DFT results

Formula  Space group  System  Method  Remark  Result
zinc monoxide  -  sulfur-for-oxygen substitution, charge +1, spin 1/2, about C1 symmetry, nucleus: Zn with 3 O at 1.95 to 1.96 Å and 1 S at 2.26 Å, 2.26 Å from the atom with the most spin  HSE06  this charge is never the stable one; not fully relaxed; probably depends on the cell's size; sensitive to the k-mesh  ⁶⁷Zn quadrupolar coupling constant CQ 13.1 MHz; nuclear quadrupole coupling asymmetry η 0.09; integrated spin magnetization in the atom's Voronoi volume 0.005 electrons; spin-up minus spin-down s occupation in the atom's PAW sphere -0.002 electrons; atomic p spin population ρp (PAW sphere) -0.003 electrons; d contribution to the site's PAW-sphere spin magnetisation 0.010 electrons
indium gallium zinc oxide  P2/m  lithium–fluorine complex (Li_{Zn}–F_{i}), Ga and Zn ordered in rows, charge -1, spin 1/2, about C1 symmetry, nucleus: Zn with 5 O at 1.97 to 2.12 Å, 2.12 Å from the atom with the most spin  r2SCAN on HSE06 geometries  -  ⁶⁷Zn quadrupolar coupling constant CQ 11.3 MHz; integrated spin magnetization in the atom's Voronoi volume 0.006 electrons
wurtzite AlN  P63mc  C on N's site next to Zn on Al's site, charge -1, spin 1/2, about C3v symmetry, nucleus: Zn with 3 N at 2.00 Å and 1 C at 2.12 Å, part of the defect, 2.12 Å from the atom with the most spin  r2SCAN on HSE06 geometries  -  ⁶⁷Zn quadrupolar coupling constant CQ 30.6 MHz; integrated spin magnetization in the atom's Voronoi volume 0.110 electrons